Computed values

## Ba1 Bi1 Ca1 O6 Pr1 (P1̄, #2)
r²SCAN+rVV10 results
bulk modulus K: 123 GPa

## Ba2Cu2Ga (R-3m), (0001) surface
RPBE results
ΔE_H (RPBE): -0.48 eV

## Tb2CuGe4O12 (P-1)
HSE06 results
enthalpy of formation: -2.19 eV per atom

## MgZnO2 (Pna21)
r2SCAN results
self-trapping energy of the hole polaron: 0.22 eV
ε_STH − ε_VBM: 0.79 eV

## Ca1 Mg1 S2 (R3̄m, #166)
r2SCAN results
average volume per atom: 20.2 Å^3/atom

## As4 S3 Se2 (C2/c, #15)
HSE06 results
computed smallest direct band-gap energy E_g,dir: 1.58 eV
computed band gap including spin-orbit coupling: 1.38 eV

## Ga2 Ge1 Mg1 N4 (I4̄2m, #121)
the study of doping limits (r²SCAN+rVV10, against HSE06's band edges) results
n-type Fermi-level pinning position below the conduction band edge: 0.66 eV
p-type doping limit relative to the valence band maximum: 1.70 eV

## Rb2S3 (Cmc21)
evGW0 from r²SCAN results
evGW0 direct band gap: 3.74 eV

## B3 Ca3 O9 Sc1 (R3̄, #148)
r2SCAN results
magnetic moment: 0.00 μ_B/atom

## Ba1 Cu2 Zn3 (Cmcm, #63)
r²SCAN+rVV10 results
bulk modulus K: 70 GPa

## B4 Fe4 Nd1 (P4₂/n, #86)
r2SCAN results
bulk modulus K: 158 GPa

## As3 Fe1 O6 (Cmc2₁, #36)
r²SCAN+U results
remark: the magnetic order is undecided
magnetic moment: 0.50 μ_B/atom